DFT results

Calculations on cubic trihafnium tetranitride (I-43d, #220) (+2.4% uniaxial strain along [111]) with HISS yield an average electron effective mass of 0.39 m_0.